formula & space group & theory & result \\
\hline
MnSn3S6 & P21/m & r²SCAN & average Bader volume of Mn 11.9 Å^3; average Bader volume of Sn 17.6 Å^3; average Bader volume of S 26.6 Å^3 \\
TiMo$_{2}$ & Fmmm, orthorhombic & r²SCAN & average Bader volume of Ti 11.4 Å^3; average Bader volume of Mo 17.9 Å^3 \\